r²SCAN run on amorphous phase of InGaZnO4 (3 K/ps quench), Zn atom (with a share of the trapped electrons; neighbours O at 1.94, 2.06 and 2.15 Å; nearest metal Ga at 2.44 Å; 1.74 Å from the defect) at an O vacancy (charge 0; the missing O was bonded to 1 In, 1 Ga and 2 Zn; nearest metals Zn at 1.7 Å, Ga at 1.8 Å, Zn at 2.3 Å, In at 2.4 Å and Zn at 2.9 Å) (remark: such values missed their lab check; a learned potential made the glass) finished: ⁶⁷Zn quadrupolar coupling constant C_Q = 22.9 MHz, EFG asymmetry parameter η = 0.66